formula, symmetry, theory, result, lab value
YSbF8, P21/m, r²SCAN, linear pressure coefficient of Eg 13.5 meV/GPa; computed volume deformation potential of the band gap aV -0.60 eV; computed volume deformation potential of the minimum direct band gap -0.60 eV; incompressibility K 44.2 GPa, -
MgZnTe2, Pmn21, r2SCAN+rVV10, linear pressure coefficient of Eg 104 meV/GPa; computed volume deformation potential of the band gap aV -4.63 eV; computed volume deformation potential of the minimum direct band gap -4.63 eV; incompressibility K 44.6 GPa, -
C12H10Br2N2Zn, P-1, r2SCAN+rVV10, linear pressure coefficient of Eg -74.7 meV/GPa; computed volume deformation potential of the band gap aV 0.86 eV; computed volume deformation potential of the minimum direct band gap 0.58 eV; incompressibility K 11.5 GPa, -
ScInSe2, R-3m, r2SCAN+rVV10, linear pressure coefficient of Eg -114 meV/GPa; computed volume deformation potential of the band gap aV 5.46 eV; computed volume deformation potential of the minimum direct band gap 3.45 eV; incompressibility K 47.9 GPa, -
Ba4Nb2WO12, R3m, r²SCAN, linear pressure coefficient of Eg 10.4 meV/GPa; computed volume deformation potential of the band gap aV -1.22 eV; computed volume deformation potential of the minimum direct band gap -1.22 eV; incompressibility K 117 GPa, -
Pb3CuGe5O14, C2/c, r²SCAN, linear pressure coefficient of Eg 7.4 meV/GPa; computed volume deformation potential of the band gap aV -0.58 eV; computed volume deformation potential of the minimum direct band gap -0.65 eV; incompressibility K 78.1 GPa, -
Zr2ON2, P1, r²SCAN, linear pressure coefficient of Eg -4.4 meV/GPa; computed volume deformation potential of the band gap aV 0.93 eV; computed volume deformation potential of the minimum direct band gap 0.17 eV; incompressibility K 212 GPa, -
Na3Fe2SbO6, C2/m, r2SCAN+U, linear pressure coefficient of Eg 27.4 meV/GPa; computed volume deformation potential of the band gap aV -2.86 eV; computed volume deformation potential of the minimum direct band gap -2.87 eV; logarithmic derivative of the magnetic moment with respect to volume 0.03; incompressibility K 105 GPa, -
ScSi4B18C, C2/m, r²SCAN, linear pressure coefficient of Eg 2.2 meV/GPa; computed volume deformation potential of the band gap aV -0.41 eV; computed volume deformation potential of the minimum direct band gap -0.26 eV; incompressibility K 184 GPa, -
C10H15Cl, P-1, r2SCAN+rVV10, linear pressure coefficient of Eg 25.9 meV/GPa; computed volume deformation potential of the band gap aV -0.29 eV; computed volume deformation potential of the minimum direct band gap 0.54 eV; incompressibility K 11.0 GPa, -
cadmium(II) oxide (CdO), P63/m, r²SCAN, linear pressure coefficient of Eg 0.2 meV/GPa; computed volume deformation potential of the band gap aV -0.02 eV; computed volume deformation potential of the minimum direct band gap -0.02 eV; incompressibility K 81.2 GPa, "CdO (monteponite, Fm-3m): bulk modulus = 148 GPa (298 K, isothermal, K' fixed at 4)"
CaPb2Cl6, P42/mnm, r2SCAN+rVV10, linear pressure coefficient of Eg -41.0 meV/GPa; computed volume deformation potential of the band gap aV 1.46 eV; computed volume deformation potential of the minimum direct band gap 1.46 eV; incompressibility K 35.7 GPa, -